Computed values

[rVV10] Zr2Fe3Ni (R-3m) (remark: not the ground state): mean density of states in a window of roughly ±0.2 eV centred on EF = 1.252 states/eV per atom, spin polarisation in the vicinity of the Fermi level = -14.66 %, maximum local spin moment = 1.350 μB
[r2SCAN+rVV10] Pd2AuTe6 (P-31m): mean density of states in a window of roughly ±0.2 eV centred on EF = 0.496 states/eV per atom
[PBEsol] Cu3AsS4 (I-42m), -1.2% biaxial strain in the (100) plane: mean density of states in a window of roughly ±0.2 eV centred on EF = 0.157 states/eV per atom, energy relative to the unstrained structure = 1.619 meV atom⁻¹, direction-averaged in-plane stress σip (positive for tension) = -1.157 GPa
[r2SCAN] VSn (P6/mmm), (10-10) biaxial strain, ε = +1%: mean density of states in a window of roughly ±0.2 eV centred on EF = 0.770 states/eV per atom, energy relative to the unstrained structure = 2.825 meV atom⁻¹, direction-averaged in-plane stress σip (positive for tension) = 2.304 GPa
[HSE06] Y2ZrC3 (P-3m1), in the Y2ZrN3 lattice: mean density of states in a window of roughly ±0.2 eV centred on EF = 0.401 states/eV per atom
[rev-vdW-DF2] V2TiS4Se2 (P3m1): mean density of states in a window of roughly ±0.2 eV centred on EF = 0.533 states/eV per atom, spin polarisation in the vicinity of the Fermi level = -42.10 %, maximum local spin moment = 0.729 μB
[PBEsol+SOC] BeFe2Si (Fm-3m), in the CoFe2Si lattice: mean density of states in a window of roughly ±0.2 eV centred on EF = 0.999 states/eV per atom, maximum local spin moment = 0.646 μB, maximum absolute m_orb over all atomic sites = 0.035 μB
[PBEsol] AuCd5Ga4 (R-3m): mean density of states in a window of roughly ±0.2 eV centred on EF = 0.322 states/eV per atom, modulus of rigidity (Hill average) = 12.44 GPa, E_VRH = 34.98 GPa, elastic stiffness c11 = 97.53 GPa, elastic stiffness c12 = 60.86 GPa, elastic stiffness c13 = 51.11 GPa
[rev-vdW-DF2] Pt4In3Al (I4/mmm): mean density of states in a window of roughly ±0.2 eV centred on EF = 0.382 states/eV per atom
[r2SCAN+rVV10] AuNiSn (P-62m): mean density of states in a window of roughly ±0.2 eV centred on EF = 0.527 states/eV per atom
[PBEsol] Ti4C3O (Cmmm): mean density of states in a window of roughly ±0.2 eV centred on EF = 0.317 states/eV per atom
[PBEsol] FeMn3Ni3 (R3m), -1.6% uniaxial strain along [0001]: mean density of states in a window of roughly ±0.2 eV centred on EF = 1.483 states/eV per atom, energy relative to the unstrained structure = 3.927 meV atom⁻¹, uniaxial stress (tension positive) = -7.826 GPa
[LDA] Hf3In2 (R-3m), under an applied pressure of 1 GPa: mean density of states in a window of roughly ±0.2 eV centred on EF = 0.938 states/eV per atom
[BLYP] NiAu2AgIn2 (R3m): mean density of states in a window of roughly ±0.2 eV centred on EF = 0.517 states/eV per atom
[BEEF-vdW] TaMnPt2 (I4/mmm): mean density of states in a window of roughly ±0.2 eV centred on EF = 0.592 states/eV per atom, average Fermi velocity = 4.665 10⁵ m/s, spin polarisation in the vicinity of the Fermi level = -36.60 %, maximum local spin moment = 3.059 μB
[PBEsol] Ni4Ag (I4/m): mean density of states in a window of roughly ±0.2 eV centred on EF = 1.583 states/eV per atom, spin polarisation in the vicinity of the Fermi level = -76.10 %, maximum local spin moment = 0.554 μB
[TM] Pb7Si (P-4m2) (remark: doubtful): mean density of states in a window of roughly ±0.2 eV centred on EF = 0.289 states/eV per atom
[HSEsol+SOC] Lu5Ru4In (P4/mmm), on the lattice of Sc5Ru4In: mean density of states in a window of roughly ±0.2 eV centred on EF = 0.393 states/eV per atom
[PBEsol] Fe3Cu2 (P-3m1): mean density of states in a window of roughly ±0.2 eV centred on EF = 0.811 states/eV per atom, spin polarisation in the vicinity of the Fermi level = -71.98 %, maximum local spin moment = 2.667 μB, magnetocrystalline anisotropy energy density (positive for an easy axis) = -0.332 MJ/m³, orbital moment m_orb of the most strongly magnetic element = 0.067 μB
[mBEEF] cuprous telluride (Cu2Te) (Cmcm), +2% equibiaxial strain in (010), other strain components zero: mean density of states in a window of roughly ±0.2 eV centred on EF = 0.409 states/eV per atom
[PBEsol] ScTe4 (P4/mcc) (remark: doubtful): mean density of states in a window of roughly ±0.2 eV centred on EF = 0.345 states/eV per atom
[OFR2] AuRh7 (Fm-3m): mean density of states in a window of roughly ±0.2 eV centred on EF = 1.660 states/eV per atom
[PBEsol] Fe3Cu (Pm-3m): mean density of states in a window of roughly ±0.2 eV centred on EF = 1.006 states/eV per atom, average Fermi velocity = 2.881 10⁵ m/s, spin polarisation in the vicinity of the Fermi level = 14.31 %, maximum local spin moment = 1.988 μB
[PBEsol] TiNbMoAl2 (P-1), +1% uniaxial strain along [001]: mean density of states in a window of roughly ±0.2 eV centred on EF = 0.774 states/eV per atom, energy relative to the unstrained structure = 0.647 meV atom⁻¹, uniaxial stress (tension positive) = 1.376 GPa